DFT results

Sr2PtTeO6 (C2/m) by r²SCAN => computed smallest direct gap including spin–orbit coupling (SOC) 2.00 eV
Cs3RbHg2Sn2 (Pm) by r²SCAN => computed smallest direct gap including spin–orbit coupling (SOC) 0.53 eV
CaYAuTe3 (P2_1/m) by r2SCAN+rVV10 => computed smallest direct gap including spin–orbit coupling (SOC) 0.42 eV
ThBrCl3 (Cmcm) by r2SCAN+rVV10 => computed smallest direct gap including spin–orbit coupling (SOC) 3.54 eV